RhF6 (Im-3m): calculated and measured properties

Density: calculated: r2SCAN meta-GGA 2.78 g/cm³ | measured: 3.1 g/cm³ (cubic, 298 K); 3.13 g/cm³ (cubic)